Calculated properties

We ran DFT (PBEsol) on MgLa2GeO6 (space group R-3) (+1% uniaxial strain along [11-20]) (remark: doubtful: the cells may differ in a second way, such as a distortion that only some of them made, so their differences needn't come from the stated change) and found that its static relative permittivity is 25.0.
When Ga2STe2 (space group I4_1md) is calculated with DFT (PBEsol) (remark: doubtful), the static relative permittivity is 10.1.
We ran DFT (PBEsol) on Na3YO3 (space group Pm-3m) and found that its static relative permittivity is 12.8.
When ordered Rb1.5K0.5Se (space group P-4m2) is calculated with DFT (PBEsol), the static relative permittivity is 6.2.